- surface reaction NiHCl_ads + H_ads → NiCl_ads + H2_ads on Al-terminated Ni2Al3(10-11): rev-vdW-DF2 (remark: the saddle is only one stage's, and another may be higher; DFT didn't follow the whole path) TS Ni···H distance (bond cleavage) 1.52 Å, hydrogen–hydrogen distance in the transition state (bond being made) 1.25 Å, TS imaginary mode frequency with a frozen slab (absolute value) 977 cm^-1, total net Bader charge of the adsorbed species in the TS geometry -2.62 e, ΔE_ZPE‡ for the forward reaction -0.06 eV